Computed values

According to DFT (r2SCAN), monoclinic BiTlP$_2$S$_6$ [P2$_1$] has an energy of formation of -0.43 eV per atom.
When MgS (niningerite, Fm-3m) is measured, the formation enthalpy is -348 kJ/mol, or -1.8 eV/atom (298.15 K). At the DFT (r2SCAN) level, MgS [Pm-3n] shows an energy of formation of -1.55 eV per atom.
According to DFT (r2SCAN), orthorhombic perovskite HfCaS$_3$ has an energy of formation of -2.04 eV per atom.
At the DFT (r2SCAN) level, rhombohedral PtEu$_2$AsCl [R3m] shows an energy of formation of -1.67 eV per atom.
According to DFT (PBE), YTiSi [Pnma] has an energy of formation of -0.62 eV per atom.
At the DFT (r2SCAN) level, hexagonal Fe$_5$Hf [P6$_3$mc] shows an energy of formation of -0.11 eV per atom.
According to r²SCAN+rVV10, Ag2TlAsSe4 [I-42m] has an energy of formation of -0.17 eV per atom.
According to DFT (PBE), cubic BiYSr$_2$O$_6$ [Fm-3m] has an energy of formation of -2.33 eV per atom.
According to DFT (r2SCAN), orthorhombic ZnBiS$_2$Cl [Pnma] has an energy of formation of -0.78 eV per atom.
At the DFT (PBE) level, cubic BiIrLu [F-43m] shows an energy of formation of -0.58 eV per atom.
According to DFT (r2SCAN), tetragonal Ir$_4$Ni$_3$Re$_2$ [P4/mmm] has an energy of formation of -0.11 eV per atom.
Measurements on RbOH (P21/m) find a formation enthalpy of -418.2 kJ/mol (298.15 K). At the DFT (r2SCAN) level, orthorhombic RbOH [Pbcm] shows an energy of formation of -1.39 eV per atom.
At the r²SCAN+rVV10 level, CsCrH2 [I-42d] shows an energy of formation of 0.00 eV per atom.
According to DFT (r2SCAN), Be3NbN3 [P-6m2] has an energy of formation of -1.23 eV per atom.
At the DFT (r2SCAN) level, Ca7Mg [Fm-3m] shows an energy of formation of 0.02 eV per atom.
According to r²SCAN+U, triclinic Ni$_2$BeF$_9$ [P1] has an energy of formation of -2.03 eV per atom.
At the DFT (r2SCAN) level, tetragonal Ti$_3$Mg$_2$N$_5$ [I4$_1$/a] shows an energy of formation of -1.65 eV per atom.
According to DFT (r2SCAN), Sr2TeOF6 [Cc] has an energy of formation of -3.21 eV per atom.
According to DFT (r2SCAN), tetragonal CoCaN [P4/mmm] has an energy of formation of -0.69 eV per atom.
At the DFT (PBE) level, rhombohedral TaTiC$_2$ [R-3m] shows an energy of formation of -0.77 eV per atom.
In experiments on Cu2O (Pn-3m), the formation enthalpy is -170.7 kJ/mol (298 K). According to hybrid DFT (HSE06), tetragonal Cu$_2$O [I4/mmm] has an energy of formation of -0.39 eV per atom.
According to DFT (PBE), μ-Co$_7$Ta$_6$ has an energy of formation of -0.26 eV per atom.
At the DFT (PBE) level, LiCaAs [P63/mmc] shows an energy of formation of -1.04 eV per atom.
When TiO2 (P42/mnm) is measured, the formation enthalpy is -944 kJ/mol, or -3.261 eV/atom (rutile, 298 K). According to DFT (PBE), rutile TiO$_2$ [P4$_2$/mnm] has an energy of formation of -3.02 eV per atom.
According to DFT (r2SCAN), tetragonal Li$_7$H$_3$O$_2$ [I4/mmm] has an energy of formation of -1.12 eV per atom.
At the r²SCAN+U level, KFe3OF8 [P4/mmm] shows an energy of formation of -2.56 eV per atom.
At the DFT (PBE) level, tetragonal Cr$_2$NdBaO$_6$ [P4/mmm] shows an energy of formation of -2.52 eV per atom.
At the DFT (r2SCAN) level, orthorhombic Pt$_5$La$_2$Si$_3$ [Ibam] shows an energy of formation of -1.16 eV per atom.
Experimentally, UO3 (δ, Pm-3m) has a formation enthalpy of -3.133 eV/atom (298.15 K). At the DFT (r2SCAN) level, monoclinic UO$_3$ [P2/m] shows an energy of formation of -3.22 eV per atom.
At the r²SCAN+rVV10 level, tetragonal Cr$_3$GeN [P-42$_1$m] shows an energy of formation of -0.35 eV per atom.
At the DFT (r2SCAN) level, CsTcH8 [P21] shows an energy of formation of -0.10 eV per atom.
At the DFT (PBE) level, cubic AlOs$_2$Ta$_3$Li$_2$ [Pn-3m] shows an energy of formation of -0.22 eV per atom.